| crystal | symmetry | functional | calculated band-gap energy [eV] |
|---|---|---|---|
| Mg$_7$Sn$_2$Bi$_2$ intermetallic | Cmmm | r²SCAN | 0.09 |
| Rb$_2$BiNpS$_4$ (rubidium bismuth neptunium sulfide) | P2/m | HSE | 1.83 |